Simulation summary

formula & system & functional & effective coordination number of Lu & mean bond length of Lu [Å] & effective coordination number of Hf & mean bond length of Hf [Å] & effective coordination number of Zr & mean bond length of Zr [Å] \\
\hline
polar orthorhombic (Pca21) Hf0.5Zr0.5O2 with Lu on 6.25% of the cation sites and compensating vacancies on 1.56% of the O sites & (001) film at -2% biaxial strain, one quasi-random Hf15Zr15Lu2O63 cell & r2SCAN+rVV10 & 6.3 & 2.198 & 6.7 & 2.115 & 6.7 & 2.127 \\